Simulation summary

Ti4NiAg [P4/mmm] (-2% (110) biaxial strain) was studied in EAM (force field), where its ΔE vs. the undeformed cell equals 6.156 meV atom⁻¹ and its average in-plane stress (tensile positive) equals -3.145 GPa. Within optB88-vdW+SOC, L21 Co2MnGa (+3.6% (001) biaxial strain) is found to have an electronic DOS in a window of about ±0.2 eV centered on the Fermi energy of 0.677 states/eV per atom, a largest on-site spin moment of 2.644 μB and a maximum absolute site-resolved orbital moment m_orb of 0.019 μB. When unstrained Co2MnGa (L21, Fm-3m) is measured, the ordered moment is 3 μB (for Mn). In3GaTeSe2S [P2/m] (shear strain of +2.25% between the [100] and [010] directions) was studied in HSE06+D3, where its calculated minimum direct band gap equals 1.190 eV, its ΔE vs. the undeformed cell equals 1.146 meV atom⁻¹ and its stress in shear equals 0.553 GPa. Pb2FeAsO6 [Fm-3m] was studied in PET-OMat-S (machine-learned potential) (remark: not the ground state), where its wavenumber of the lowest-lying optical phonon at the Brillouin zone centre (negative if imaginary) equals -46.19 cm⁻¹.